Calculated properties

When ordered TaWGe0.5Si3.5 (Imm2, orthorhombic) ((1,1) superlattice) is calculated with r²SCAN, the density of states within about 0.4 eV of the Fermi level is 0.227 states/eV per atom.

We ran PET-OMAD-S (machine-learned potential) on Na2Sb2S3Se (Imm2) and found that its volume is 22 Å³ per atom.

We ran PBE+D3(BJ) on a two-dimensional structure of Sb2Te3 (bilayer, 180° twist, Te on top of Te) and found that its calculated band gap is 0.5 eV.

We ran PBE+D3(BJ) on NaCsS (P4/nmm, tetragonal) and found that its mean electronic relative permittivity is 3.915, its long-wavelength refractive index (mean over directions) is 1.979 and its birefringence (extraordinary less ordinary index) is 0.001.

We ran GGA-PBE on PtPdGe2 (Pmc21) and found that its volume is 17 Å³ per atom.

We ran GGA-PBEsol on Ba2F2BrCl (P4mm, tetragonal) ((1,1) superlattice) and found that its static permittivity is 9.

When ordered Hf0.5Zr0.5Se0.5Te1.5 (P3m1, trigonal) ((2,2) superlattice) is calculated with PBE+D3(BJ), the volume is 27 Å³ per atom.

When TaNbCN (P321) (1 + 1 superlattice) is calculated with GGA-PBE, the density of states within about 0.4 eV of the Fermi level is 0.386 states/eV per atom.

We ran LDA on ordered Hf0.5Ti0.5O2 (P2/c, monoclinic) ((2,2) superlattice) and found that its mean distance from Ti to its 6 nearest neighbours is 1.952 Å and its mean distance from Hf to its 6 nearest neighbours is 2.044 Å.

When LaBaSi4 (P6/mmm, hexagonal) is calculated with AM05, the density of states within about 0.4 eV of the Fermi level is 0.573 states/eV per atom.

When PdNiPt2Ge4 (Pm, monoclinic) ((1,1) superlattice) is calculated with optB88-vdW, the volume is 16 Å³ per atom.

We ran HSE on a two-dimensional structure of ordered InSe0.5S0.5 (two monolayers stacked with a 180° twist, selenium above sulfur) and found that its calculated smallest direct gap is 2.206 eV.

We ran PBE+D3 on a sheet of BiSbSTe2 (two layers, turned 180°, Te over Te) (remark: doubtful) and found that its ionization potential is 5.0 eV.

When MAX-phase GaTi2C is calculated with GGA-PBEsol, the lattice constant a is 3.045 Å, the lattice constant c is 13.30 Å, the density is 5.519 g/cm³, the mean distance to the nearest neighbour is 2.272 Å and the mean distance from Ga to its 12 nearest neighbours is 2.927 Å. As measured, GaTi2C (P63/mmc) has a = 3.07, c = 13.52 Å (MAX phase).

When MgCaAsBr (Pmm2, orthorhombic) is calculated with GGA-PBEsol, the hole mass (harmonic mean over directions) is 1.875 m_e.

When Mg2Zn2S3Se (Cm) (4 + 4 superlattice) is calculated with MACE-MPA-0+D3(BJ) (machine-learned potential), the volume is 22 Å³ per atom.

We ran GGA-PBE on Hg4TeSSe2 (P3m1) (1 + 1 superlattice) and found that its calculated band gap is 0.0 eV.

When a two-dimensional structure of TiSSe (two monolayers stacked with a 180° twist, selenium above sulfur) is calculated with PBE+D3(BJ) (remark: doubtful), the work function is 5.5 eV.

When CrWN2 (P63/mmc, hexagonal) is calculated with GGA-PBE, the density of states within about 0.4 eV of the Fermi level is 0.603 states/eV per atom.

We ran GGA-PBEsol on Pt2NiPdGe2Si2 (Pm) (1 + 1 superlattice) and found that its density of states within about 0.4 eV of the Fermi level is 0.293 states/eV per atom.

We ran SCAN on ordered Sr0.5Ba0.5ZrO3 (P4/mmm, tetragonal) and found that its calculated band gap is 3.8 eV.

When a two-dimensional structure of WO2 is calculated with GGA-PBE, the electron affinity is 5.1 eV.

When a two-dimensional structure of InSbTe3 (parallel-stacked bilayer with Te directly above non-interfacial Te) is calculated with PBE+D3(BJ) (remark: doubtful), the work function is 4.5 eV.

We ran r2SCAN+D3(BJ) on a two-dimensional structure of BiSbSe2Te and found that its electron affinity is 4.6 eV.